DFT results

We ran r²SCAN+rVV10 on CrAt3 (P-31c) and found that its density is 7.62 g/cm³ and its decomposition energy (negative if stable) is -142 meV/atom.
When ordered SmMg3.25Cd0.75Ni (Amm2) is calculated with r²SCAN, the density is 4.82 g/cm³, the decomposition energy (negative if stable) is 33 meV/atom and the Fermi-level density of states is 0.55 per eV per atom.
When interstitial Na in NaCuTiF7 (Imma) is calculated with r²SCAN, the Na binding energy (one added atom) is 3.13 eV, the insertion voltage for a single Na atom is 3.13 V, the change in cell volume induced by one extra sodium atom is 5.7 Å3 and the M_tot(host cell + one Na atom) − M_tot(host cell) is 0.05 μB.
We ran r²SCAN on NaMn(CN)3 (R-3) (remark: the magnetic order is undecided) and found that its maximum atomic magnetic moment μ_max is 4.13 μB, its magnetic polarization J is 0.00 T and its energy change from FM to the most stable non-FM ordering is -1 meV per magnetic atom.